Simulation summary

| compound | symmetry | case | theory | remark | result |
|---|---|---|---|---|---|
| gas-phase dissociative electron attachment e⁻ + Mn(OH)(hfac) → Mn(OH)⁻ + hfac | - | hfac: hexafluoroacetylacetonato | r2SCAN-D4//ωB97X-D3(BJ) | not checked against measurements | thermochemical onset at 0 K 3.84 eV |
| H in-diffusion at Si-terminated ZrSi2(021) | - | axes c < a < b, 1.6 H atoms/nm², from its most stable site up to 2.58 Å deep to that 2.58 to 5.16 Å deep | rev-vdW-DF2 | not checked against measurements | overall energy barrier without zero-point correction 0.53 eV; shift in activation energy due to zero-point vibrations -0.03 eV; pre-exp. factor (300 °C) 8.7e+12 s⁻¹ |
| amorphous In-Ga-Zn oxide (In:Ga:Zn = 1:4:1) | - | O atom (bonded to 3 Ga at 1.85 to 1.91 Å), defect-free, quenched sample 8 | HSE06 on r2SCAN geometries | such values missed their lab check; a learned potential made the glass | ¹⁷O quadrupolar coupling constant C_Q 4.85 MHz |
| HfZrO4 (hafnium zirconate) | Pc, #7 | defect pair of Y replacing Zr and La replacing Hf (Y_Zr–La_Hf), polar orthorhombic phase, Hf and Zr in alternate (001) planes, charge -1, spin 1/2, about C1 symmetry, nucleus: O with 2 Hf at 2.13 to 2.20 Å, 1 Zr at 2.27 Å and 1 O at 2.28 Å, with the most spin | HSE06 | this charge is never the stable one; the defect's images may have set the spin's place | l = 1 component of the spin population in the atom's PAW sphere 0.466 electrons |
| gas-phase dissociation Ag(dmae) → Ag + dmae | - | dmae: 2-dimethylaminoethoxo | CCSD(T)//ωB97X-D3(BJ) | not checked against measurements | BDE at 0 K 2.35 eV |
| amorphous SiO2 layer on beta-Ga2O3(001) | - | O atom (bonded to 3 Ga at 1.84 to 1.96 Å; 5.1 Å into the β-Ga2O3 from the interface) in a stack | HSE06 ΔSCF | atoms' shifts narrowly missed their lab check; one small model of the interface | ΔE_B(O 1s) relative to the average inside β-Ga2O3 0.00 eV |
| 4H-SiC | P63mc | Ta on Si's site, 4H polytype, charge -1, spin 1, on the quasi-cubic site of Si, about C3v symmetry, nucleus: Ta with 5 C at 2.07 to 2.77 Å, part of the defect and with the most spin | DD-PBE0 on HSE06 geometries | transition-metal guests' couplings missed their lab check; the orbital term is left out, and may be large; the isotropic part lacks core polarization | ¹⁸¹Ta anisotropic hyperfine parameter b (A∥ = a + 2b) 14.0 MHz |
| a-ZrO2-coated a-Al2O3 | - | O atom (bonded to 3 Zr at 2.02 to 2.28 Å; 4.1 Å from the defect's centre; 5.0 Å into the amorphous ZrO2 from the other interface) at interstitial H (charge -1; 5.2 Å into the amorphous ZrO2 from the interface) in a stack | HSE06 ΔSCF | atoms' shifts narrowly missed their lab check; one small model of the interface; includes a wider rearrangement of the stack | O 1s chemical shift relative to the same atom in the absence of the defect -0.33 eV |
| Ruddlesden-Popper Sr5Ti4O13 with 1 Ca for Sr in 2 formula units | - | stress-free, space group P1, the ideal Ruddlesden-Popper cell's axes a ≤ b | PBEsol on r2SCAN+rVV10 geometries | this method missed its lab check | electronic dielectric constant along a 5.87; ε_∞ along b 5.86; ε_∞ (E ∥ c) 5.67 |
| dissociation of adsorbed Ni(CH2CHCH2)(CH2CHCH) into adsorbed Ni(CH2CHCH2) and CH2CHCH on the Al-terminated Ni2Al3(10-11) surface | - | - | rev-vdW-DF2 | the saddle has no imaginary mode on a rigid slab; the barrier may be far too high, as the path may not begin at the reactant's lowest pose | r(Ni···C) of the scissile bond in the transition structure 2.67 Å; net Bader charge of the adsorbate at the transition state -3.17 e; zero-point energy correction to the forward activation energy -0.01 eV |
| bare 2×2 adatom–rest-atom reconstructed (111) face of Si | - | Si atom (in Cl3Si; bonded to 3 Cl, and to Si of the surface) of reacted SiCl4 (split into Cl3Si (on Si) and Cl (on Si)), coverage 0.65 per nm² | r2SCAN ΔSCF on r2SCAN+rVV10 geometries | its lab check passed, but had no case like this; the real surface's full reconstruction is left out; other products may be lower | Si 2p3/2 core-level binding energy (CLBE, from the surface's pre-adsorption vacuum level, aligned to one measured peak) 107.28 eV; XPS chemical shift of Si 2p3/2 from the substrate component 3.21 eV; initial-state part of BE(Si 2p3/2) − BE(substrate Si 2p3/2) 2.24 eV; Si 2p3/2 XPS shift due to final-state effects, measured from the substrate's own peak 0.97 eV |
| elementary step SiF4* → SiF3* + F* on the Si termination of TaSi2(10-12) at 3.9 nm⁻² Cl precoverage | - | 1.53 nm² cell | optB88-vdW//rev-vdW-DF2 | the same calculation in rev-vdW-DF2 missed its lab check on clean surfaces' barriers | forward barrier E_a,fwd, referenced to the adsorbed reactant 0.55 eV; reverse activation barrier from the separately adsorbed products 0.89 eV; apparent activation barrier, referenced to the gas-phase reactant 0.19 eV; transition-state destabilization relative to the clean surface, both energies referenced to the gas (positive = less stable) -0.14 eV |
| amorphous indium-zinc oxide (2:1 In:Zn) | - | In atom (bonded to 6 O; 3.63 Å from the defect) at interstitial H (charge -1; as H on metal; nearest metals Zn at 2.0 Å, In at 2.0 Å, Zn at 2.0 Å, Zn at 2.3 Å and Zn at 3.1 Å) | HSE06 on r2SCAN geometries | such values missed their lab check, which had only other elements; a learned potential made the glass; it may ionize in a larger cell; usually not the lowest form at this charge | indium-115 quadrupolar coupling C_Q -295 MHz |
| wurtzite gallium(III) nitride | - | defect pair of Fe replacing Ga and As replacing N (Fe_Ga–As_N), charge +2, spin 5/2, about Cs symmetry, nucleus: Ga with 4 N at 1.93 to 1.96 Å, 3.27 Å from the atom with the most spin, mean of 4 alike | r2SCAN on HSE06 geometries | a state with opposed spins is lower; not HSE06's ground state; not a gapped ground state in this method; the isotropic part lacks core polarization; in a test radical the isotropic part was over 25% off the all-electron value | isotropic hyperfine parameter a(⁶⁹Ga) 9.84 MHz; axial hyperfine coupling constant b of ⁶⁹Ga (with A∥ = a + 2b) 1.34 MHz |
| gaseous Bi(vinyl)2 | - | name: divinylbismuth | G0W0@ωB97X-D3(BJ)//ωB97X-D3(BJ) | not checked against measurements | binding energy of the occupied level numbered 13 from the HOMO, degenerate sets counted once 18.6 eV; binding energy of the occupied level numbered 14 from the HOMO, degenerate sets counted once 18.6 eV; binding energy of the occupied level numbered 15 from the HOMO, degenerate sets counted once 19.4 eV; binding energy of the occupied level numbered 16 from the HOMO, degenerate sets counted once 19.7 eV; binding energy of the occupied level numbered 17 from the HOMO, degenerate sets counted once 24.0 eV |
| Co (cobalt metal) | P63/mmc, #194 | substitutional Rh solute on the Co site at the core of a basal-slip ⟨a⟩ edge dislocation, Burgers vector 1/3⟨11-20⟩, line along ⟨1-100⟩, glide plane (0001), one defect per 8.7 Å of line | RPBE | - | shortest bond length of Rh at the dislocation core 2.51 Å; Loewdin partial charge of the rhodium atom at the dislocation core -0.16 e; m_Hirshfeld(Rh) at the dislocation core 0.65 μB; lowest-energy site to core center distance 4.3 Å; ΔV/V (Voronoi) of its most favorable site in the clean core 6.7 % |